Simulation summary

Ni2RuZnGa2 [Amm2] | r2SCAN | mass density: 9.44 g/cm³ | E_coh: 4.14 eV/atom | D(EF): 0.275 per eV per atom
BaAl2Se4 [Cccm] | r2SCAN | average volume per atom: 29 Å³/atom
strained Si (ε = −0.6%) doped to N_Ga = 2 × 10¹³ cm⁻³ | VASP (PBEsol) | impurity ionization energy: 42.5 meV | root mean square (RMS) radius: 2.60 nm
GdHBr [#166] | r2SCAN+rVV10 | net magnetic moment μ: 0.0 μB/atom
LiMgH3 [#161] | r2SCAN | net magnetic moment μ: 0.0 μB/atom
Li6CaB8O16 [#3] | r2SCAN | mass density: 2.95 g/cm³ | E_coh: 6.03 eV/atom
SrCaSeCl2 [P3m1] | r2SCAN+rVV10 | mass density: 3.30 g/cm³ | ΔE vs. competing phases: 74 meV per atom | E_coh: 4.52 eV/atom
BaNiSi3O9 [P-6c2] | r2SCAN | net magnetic moment μ: 0.0 μB/atom
H2Ge(NMe2)2 at 140 °C | B3LYP-D3(BJ) | saddle-point energy on oxide: -0.05 eV | energy of reaction on the oxide: -0.55 eV
lead hafnate (PbHfO3) [#46] | r2SCAN | mass density: 10.24 g/cm³ | ΔE vs. competing phases: 19 meV per atom | E_coh: 6.30 eV/atom
SmNiGe [I41md] | r2SCAN | enthalpy of formation: -0.8 eV/atom
F-Si-CH2-Si(NH)-NH2 dimer structure at a strain of −1% | VASP (PBE, half hole) | ΔEB(N 1s): 0.04 eV | Si 2p chemical shift for the left atom: 1.50 eV
barium zirconate (BaZrO3) [#148] | r2SCAN+rVV10 | net magnetic moment μ: 0.0 μB/atom
Rh2Pb3 [P-3m1] | r2SCAN+rVV10 | net magnetic moment μ: 0.0 μB/atom
ThCr2Si2-type BaPd2As2(103) surface | r2SCAN | surface energy per unit area: 0.5 J/m²
RhIn2 [#70] | r2SCAN | enthalpy of formation: -0.4 eV/atom